First-principles data

Within MACE-MPA-0 (machine-learned potential), VTi<sub>2</sub>HfN<sub>4</sub> [P3m1] (remark: without LO-TO splitting) is found to have an ω<sub>max</sub>(Γ) of 622 cm⁻¹.